heavily titanium-doped 3C-SiC (F-43m, doping concentration 1.5×10²¹ cm⁻³, 3.12% Si-site substitution), periodic array of neutral dopants, at the undoped r2SCAN lattice, no spin-orbit coupling
functional: TASK on r2SCAN geometries
remark: the same calculation in HSE06 missed its lab check
theoretical change in the gap between the host-like VBM and CBM on doping: 0.108 eV

diamond (Fd-3m) with Sb_C defects at a concentration of 2.8×10²¹ cm⁻³ (site fraction 1.56%), periodic array of neutral dopants, at the undoped r2SCAN lattice, no spin-orbit coupling
functional: LAK on r2SCAN geometries
remark: the same calculation in HSE06 missed its lab check
theoretical change in the gap between the host-like VBM and CBM on doping: -0.366 eV